DFT results

With ωB97M-V/SMD//B3LYP-D4, we obtain for aq. H2O2 oxidation of Ga(OH)2(H2O)-AsH2 (Ga-As bond, GaAs cluster model) (1 further explicit water, etchant at 1 mol/L, multistep oxidation) (remark: this method missed its lab check; probably too high, as this functional overestimates saddles with a long O-O bond; includes the metal's uptake of water; the metal may hold too few waters) a Gibbs energy of the first transition state relative to the separated reactants (As-O forms, O-O breaks and 2 H transfers, 25 °C) of 117.2 kJ/mol.
Calculations on an O vacancy near the interface of nitrided SiO2 on Si(001) (1.1 Å into the Si from interface 1, total charge 0, reaction: Si-Si + H2 → Si-H + H-Si) with r2SCAN + harmonic transition-state theory (remark: one path at one site in one model; only H's modes are counted; no tunnelling; not checked against measurements) yield a forward-rate isotope ratio, H over D, at T = 125 °C of 3.3, a forward-rate isotope ratio, H over D, at T = 400 °C of 2.5, a ratio of reverse rate constants for H and D, k_r(H)/k_r(D), at 125 °C of 3.2 and a ratio of reverse rate constants for H and D, k_r(H)/k_r(D), at 400 °C of 2.1.
With r2SCAN+rVV10, we obtain for one He atom on free-standing monolayer 1H-WSe2 with two Se vacancies, one in each face and as close as they can be (translocation transition state) (remark: bonds of the sheet break open) a harmonic wavenumber ν̃ of the highest-frequency guest mode (rigid membrane) of 781 cm^-1 and a harmonic wavenumber ν̃ of the 2nd highest guest mode (rigid membrane) of 680 cm^-1.
With B3LYP-D4/C-PCM, we obtain for the second intermediate in the aqueous cleavage of the Si-N bond of SiF3-N(SiH3)2 (a cluster model of silicon nitride) by F⁻ with NH4⁺ (3 further explicit waters, etchant at 1 mol/L, its parts already together, associative path; at this point: adduct) a Si-N bond distance (bond to the leaving group) of 1.813 Å, a d(Si–O) of the new bond of 1.948 Å and an angle between the newly formed bond and the leaving-group bond of 88 °.
Calculations on a Ga atom (bonded to 4 O at 1.79 to 1.91 Å) in amorphous InGaZnO4 of low density (5.24 g/cm³) (defect-free, quenched sample 7) with LAK on r2SCAN geometries (remark: such values missed their lab check; a learned potential made the glass) yield a ⁷¹Ga quadrupolar coupling constant C_Q of -23.7 MHz.
With LAK on r2SCAN geometries, we obtain for an In atom (bonded to 4 O; 1.74 Å from the defect) at an O vacancy holding one H (charge -1; as H on metal; the missing O was bonded to 4 In; nearest metals Ga at 1.7 Å, In at 1.7 Å, In at 1.8 Å, In at 3.2 Å and Zn at 3.6 Å) in a-InGaZnO (In:Ga:Zn = 4:1:1) (remark: such values missed their lab check, which had only other elements; a learned potential made the glass; it may ionize in a larger cell; metals trap two of the electrons, and in HSE06 such forms are almost never as stable as charge +1) a ¹¹⁵In C_Q of -136 MHz.
Calculations on an O atom (bonded to 4 Zn; 3.09 Å from the defect) at interstitial H (charge -1; as H on metal; nearest metals Zn at 1.6 Å, Zn at 1.7 Å, Zn at 2.2 Å, Zn at 2.8 Å and Zn at 3.2 Å) in amorphous GaZnO_x (Ga/Zn = 1/5) with HSE06 on r2SCAN geometries (remark: such values missed their lab check; a learned potential made the glass; usually not the lowest form at this charge; includes a lasting rearrangement of the glass; the sign means little, as η is near 1) yield a ¹⁷O quadrupole coupling constant (C_Q) of 2.63 MHz.
With RPBE on rescaled r2SCAN geometries, we obtain for the Cl–vacancy complex in Cu (Fm-3m, No. 225) (vacancies in thermal equilibrium, Cl2 partial pressure of 1 bar, neglecting compound formation) (remark: not checked against measurements) a log10 of the chlorine solubility (atoms per host atom) at 100 °C of -27.8, a log10 of the chlorine solubility (atoms per host atom) at 400 °C of -16.9 and a log10 of the chlorine solubility (atoms per host atom) at 800 °C of -11.8.
With rev-vdW-DF2, we obtain for Zn(C2H5)2 on Zn-precovered Ir(111) (15.5 Zn/nm²) (simulation cell of 1.03 nm² in the surface plane) (remark: this method missed its lab check on clean surfaces) an adsorption energy, with more negative values meaning stronger binding of -0.46 eV.
Calculations on gaseous TaCl4(NH2) (name: amidotetrachlorotantalum) with ωB97M-V without VV10//ωB97X-D3(BJ) yield a μ_tot of 2.26 D.
Calculations on the gas-phase dissociative electron attachment e⁻ + Ni(OMe) → Ni⁻ + OCH3 with r2SCAN-D4//ωB97X-D3(BJ) (remark: not checked against measurements) yield a thermochemical reaction threshold ΔE(0 K) of 1.79 eV.
With ωB97M-V//r2SCAN+rVV10, we obtain for the ligand transfer F* + SiHCl(CH3)2 → Cl* + SiHF(CH3)2, which hands Cl to a top In atom (originally bonded to 6 F) on InF3 (01-12) (lateral cell area of 1.17 nm²) (remark: not checked against measurements) an initial-state adsorption energy E_ads (negative values indicate binding) of -0.47 eV, a ΔE_rxn (separated reactants → separated products) of -0.71 eV, an energy of the adsorbed product state with respect to the separated reactants of -1.20 eV and an energy change on desorption of the gaseous product of 0.49 eV.
Calculations on Sc on the Y site (Sc_Y) in cubic Y2O3 (Ia-3, No. 206) (8a site, CN = 6 (O), d_avg = 2.28 Å) with DD-RSH-CAM (remark: this charge state isn't settled) yield a minimum Sc–O interatomic distance in charge state +2 of 2.00 Å, a Sc dopant offset from the lattice site at q = +2 of 0.34 Å, a minimum Sc–O interatomic distance in charge state +1 of 2.05 Å, a Sc dopant offset from the lattice site at q = +1 of 0.15 Å, a minimum Sc–O interatomic distance in charge state -2 of 2.15 Å and a Sc dopant offset from the lattice site at q = -2 of 0.23 Å.
Calculations on Cr on the In site (Cr_In) in bixbyite In2O3 (Ia-3, No. 206) (charge +1, spin 1, on the In site with 6 O at a mean 2.19 Å, about C2 symmetry, nucleus: Cr with 6 O at 1.90 to 2.12 Å, part of the defect and with the most spin) with DFT-HSE06 (remark: not checked against measurements) yield a nuclear quadrupole coupling e²qQ/h of ⁵³Cr of 25.0 MHz and an EFG asymmetry parameter η of 0.16.
Calculations on the reaction Mo(NMe2)4 → Mo(NMe2)3* + NMe2* (Mo(NMe2)4 = tetrakis(dimethylamido)molybdenum) on bare Ru(0001) (1.01 nm² cell, gas at 10 Pa) with transition-state theory on rev-vdW-DF2//r2SCAN+rVV10 (remark: this method missed its lab check on sticking probabilities; a structure isn't fully relaxed; crowded by its periodic images; the path was followed in a higher electronic state; with estimated vibrations) yield a log10 of the first-order rate constant for reaction of the adsorbed species, in s⁻¹, at 250 °C of 9.9.
Calculations on the complexation reaction [MoO2(OH)2(H2O)] + C4H6O6 ⇌ [MoO2(C4H5O6)(OH)(H2O)] + H2O in aqueous medium (ligand, in any protonation state: L-tartrate) with ωB97M-V/SMD//B3LYP-D4 with no outer waters (remark: not checked against measurements, and ωB97M-V/SMD's mean absolute error on binding constants is 8.1 log units) yield a log10(K_eq) at T = 25 °C of 2.3 and a standard reaction Gibbs energy at 25 °C of -12.9 kJ/mol.
With DFT-r2SCAN, we obtain for an O atom (bonded to 2 In and 1 Ga at 1.85 to 2.11 Å) in a-InGaZnO (In:Ga:Zn = 1:2:1) (defect-free, melt-quenched sample 1) (remark: such values missed their lab check; a learned potential made the glass) a ¹⁷O quadrupole coupling constant (C_Q) of -4.26 MHz and an EFG asymmetry parameter η of 0.85.
Calculations on interstitial Ru in monoclinic HfO2 (P21/c) (net spin 0 μB at charge 0 and 1 μB at charge -1, in a metastable form at charge -1) with HISS (remark: one charge is never the lowest (negative U); the host also self-traps holes; such values missed their lab check) yield a vertical emission energy for radiative capture of a hole by the defect in charge state -1 of 5.63 eV.
With transition-state theory on rev-vdW-DF2//r2SCAN+rVV10, we obtain for the reaction GaMe3 → C3H8Ga* + H* (by C-H scission; GaMe3 = trimethylgallium) at a full inhibitor layer of aniline (bound by aniline → C6H6N* + ½ H2; 2.6 per nm²) on Mo(110) (clean surface) (1.54 nm² slab cell, gas phase at 10 Pa) (remark: not checked against measurements; the inhibitors move aside, over an unknown barrier; with estimated vibrations) a log10 of the first-order rate constant for reaction of the adsorbed species, in s⁻¹, at 250 °C of -7.0.
Calculations on Mo on the La site (Mo_La) in hexagonal La2O3 (P-3m1, No. 164) with DFT-HSE06 yield a minimum Mo–O interatomic distance in charge state +4 of 1.77 Å, a Mo dopant offset from the lattice site at q = +4 of 0.46 Å, a minimum Mo–O interatomic distance in charge state +3 of 1.77 Å, a Mo dopant offset from the lattice site at q = +3 of 0.44 Å, a minimum Mo–O interatomic distance in charge state +2 of 1.77 Å and a Mo dopant offset from the lattice site at q = +2 of 0.40 Å.
With DFT-PBEsol, we obtain for monoclinic (P21/c) HfO2 with La on 12.5% of the cation sites and F on 6.25% of the anion sites (stress-free, one quasi-random Hf28La4O60F4 cell) (remark: not checked against measurements) an energy referenced to the polar Pca21 structure of -34.1 meV per formula unit.
With DFT-r2SCAN, we obtain for N on O's site in amorphous In-Zn oxide (In:Zn = 1:5) (at an O site originally bonded to Zn at 2.00 Å, Zn at 2.11 Å, In at 2.15 Å, In at 2.21 Å) (remark: a learned potential made the glass; not checked against measurements, and a related check on crystals missed; a single hole may be bound too weakly; one site in one model) a (+1/0) donor level below the conduction band of 0.21 eV, a (0/−1) acceptor level below the conduction band of 0.22 eV, a (+1/0) donor level above the valence band of 0.84 eV and a (0/−1) acceptor level above the valence band of 0.82 eV.
Calculations on Zn on the Si site at the (110) twin boundary in MnP-type NiSi (number of solute atoms per unit GB area = 1.47 nm⁻²) with r2SCAN + Landauer transport (remark: this method missed its lab check on pure metals' clean boundaries; may not be converged) yield an increase in resistance-area product over the clean boundary of 0.050 fΩ m², a RA product of 1.22 fΩ m², a mean electron reflection probability of 42.4 % and a Landauer–Büttiker conductance per unit area of 0.3485 ×10¹⁵ S/m².
Calculations on gaseous Mo(NtBu)2⁻ (quartet, anion of: bis(tert-butylimido)molybdenum) with ωB97M-V//ωB97X-D3(BJ) (remark: the doublet is spin-contaminated, so the true gap may differ much) yield a relative electronic energy of the doublet state (quartet = 0) of 0.25 eV.